non-crystalline InGaZnO4 formed by cooling at 3 kelvin per picosecond, Ga atom (with a share of the trapped electrons; neighbours O at 1.83, 1.83 and 1.91 Å; nearest metal Zn at 2.57 Å; 1.46 Å from the defect) at an O vacancy (charge 0; the missing O was bonded to 2 In, 1 Ga and 1 Zn; nearest metals Ga at 1.5 Å, Zn at 1.8 Å, In at 2.0 Å, In at 2.5 Å and Zn at 3.3 Å) by DFT-r2SCAN (remark: not checked against measurements; a learned potential made the glass; with the core hole its sign may differ) -> initial-state chemical shift of the Ga 1s binding energy from its mean in the defect-free film 0.18 eV, initial-state chemical shift of the Ga 1s XPS binding energy from the same atom's defect-free value 0.37 eV